crystal	system	functional	remark	energy of the 0/-1 transition level relative to the valence-band edge of Si₀.₅Ge₀.₅ [eV]
a Si vacancy with added H near the interface of pseudomorphic Si0.5Ge0.5 on Si(001)	3.4 Å into the Si from interface 1	HSE06	one site in one model; this method missed its lab check	0.26